crystal & case & method & remark & oxygen-17 quadrupolar coupling C_Q [MHz] \\
\hline
amorphous In-Ga-Zn-O (In:Ga:Zn = 1:4:1) & O atom (bonded to 2 Ga and 1 Zn at 1.83 to 1.90 Å), defect-free, quenched sample 6 & r2SCAN with semicore states & such values missed their lab check; a learned potential made the glass & 5.03 \\